PBEsol on rescaled r²SCAN geometries gives a freestanding 1.09-nm-thick (0001)-oriented thin film of TaSi2 [P6222] (5-atomic-layer-thick film) (remark: this method missed its lab check on elements' work functions) a work function of 4.26 eV. RPBE//r²SCAN+rVV10 gives F-covered Au(111) at a coverage of 1.1 F atoms/nm², starting from the clean surface (0.87 nm^2 surface supercell) (remark: r2SCAN+rVV10 missed its lab check on level shifts) a work function Φ of 5.26 eV and a Δφ vs. the unmodified surface of 0.27 eV. rev-vdW-DF2//r²SCAN+rVV10 gives initially bare Cu(100), after adsorbing 1.0 S per nm² (1.01 nm² cell) (remark: r2SCAN+rVV10 missed its lab check on level shifts) a work function Φ of 4.92 eV and a Δφ vs. the unmodified surface of 0.17 eV. PBEsol on rescaled r²SCAN geometries predicts that a freestanding 0.44-nm-thick (10-10)-oriented thin film of Pd2Al3 [P-3m1] (4-atomic-layer slab with two Al-terminated surfaces) (remark: this method missed its lab check on elements' work functions) has a work function of 4.24 eV. RPBE//r²SCAN+rVV10 gives Br-covered Rh(100) at a coverage of 3.5 Br atoms/nm², starting from the clean surface (1.15 nm^2 surface supercell) (remark: r2SCAN+rVV10 missed its lab check on level shifts) a work function Φ of 4.42 eV and a Δφ vs. the unmodified surface of -0.51 eV. r2SCAN meta-GGA predicts that a freestanding 1.1-nm-thick (100)-oriented thin film of CuAl2 [I4/mcm] (11-atomic-layer slab with two Al-terminated surfaces, each cleaved 1.09 Å above the underlying Al layer, top side carrying an ordered N adlayer of 3.5 × 10¹⁴ atoms/cm²) (remark: this method missed its lab check on elements' work functions; partly reconstructed from the ideal cut) has a work function Φ averaged over both faces of 4.15 eV. RPBE on rescaled r²SCAN geometries gives an isolated [100] nanowire with a diameter of 1.69 nm, made of RhSi [P213] (wire stoichiometry Rh41Si41, 82 atoms in the 1D unit cell) (remark: this method missed its lab check on elements' work functions; partly reconstructed from the ideal cut) a work function of 4.54 eV. PBEsol on rescaled r²SCAN geometries gives a free-standing 1.21 nm diameter [110] nanowire of OsAl [Pm-3m] (36 atoms per repeat, as Al18Os18) (remark: this method missed its lab check on elements' work functions) a work function of 4.58 eV. rev-vdW-DF2//r²SCAN+rVV10 predicts that O-covered Ag(111) at a coverage of 13.9 O atoms/nm², starting from the clean surface (0.86 nm^2 surface supercell) (remark: a rebuilt layer, which a real surface needn't reach; r2SCAN+rVV10 missed its lab check on level shifts) has a work function Φ of 5.49 eV and a Δφ vs. the unmodified surface of 0.75 eV. rev-vdW-DF2//r²SCAN+rVV10 predicts that O-covered Pd(111) at a coverage of 15.3 O atoms/nm², starting from the clean surface (0.79 nm^2 surface supercell) (remark: a rebuilt layer, which a real surface needn't reach; its electronic state is in doubt; r2SCAN+rVV10 missed its lab check on level shifts; r2SCAN+rVV10's magnetism here may be an artefact) has a work function Φ of 6.56 eV and a Δφ vs. the unmodified surface of 1.06 eV. r2SCAN meta-GGA predicts that a freestanding 1.12-nm-thick (110)-oriented thin film of W [Im-3m] (slab of 5 atomic layers, ordered N adlayer (7 atoms/nm²) on the top surface) (remark: this method missed its lab check on elements' work functions) has a work function Φ averaged over both faces of 5.25 eV. rev-vdW-DF2 gives CH3O-covered Co/Si-terminated CoSi2(110) (cell cross-section 1.21 nm^2) a surface work function at 6.6 adsorbates/nm² of 2.59 eV, a q_Bader per adsorbate (average, 6.6 nm⁻²) of -0.85 e, a surface work function at 8.2 adsorbates/nm² of 2.36 eV, a q_Bader per adsorbate (average, 8.2 nm⁻²) of -0.84 e, a surface work function at 9.9 adsorbates/nm² of 3.07 eV and a q_Bader per adsorbate (average, 9.9 nm⁻²) of -0.78 e. RPBE on rescaled r²SCAN geometries gives a free-standing 0.42 nm thick (110) film of PtAl2 [Fm-3m] (2 atomic layers) (remark: this method missed its lab check on elements' work functions) a work function of 4.34 eV. rev-vdW-DF2 gives an adlayer of OH on Al-terminated D023-ZrAl3(110) (1.47 nm² cell) (remark: the surface itself rearranges; at best metastable in rev-vdW-DF2; lies above a mixture of thinner and denser layers in rev-vdW-DF2; may be far too high, as forms that rebuild the surface were set aside) a surface work function at 18.4 adsorbates/nm² of 2.44 eV.